Q: What does DFT-PBE give for the (100) face of Ni2CuSn (Ama2, orthorhombic) (6.4 Å film)?
A: The density of electronic states g(E) within roughly 0.2 eV on either side of the Fermi level is 0.672 states/eV per atom.

Q: What does PW91 give for the (11-20) face of PtCoO2 (R-3m, rhombohedral) (8.4 Å film)?
A: The density of electronic states g(E) within roughly 0.2 eV on either side of the Fermi level is 0.542 states/eV per atom.

Task: estimate the DFT-PBE result for a (110)-oriented slab of CaLaCd2 (about 11 Å thick).
Answer: density of electronic states g(E) within roughly 0.2 eV on either side of the Fermi level 0.763 states/eV per atom

Q: What does vdW-DF-cx give for HfSTe (P3m1, trigonal)?
A: The density of electronic states g(E) within roughly 0.2 eV on either side of the Fermi level is 0.226 states/eV per atom and the average Fermi velocity is 3.935 10⁵ m/s.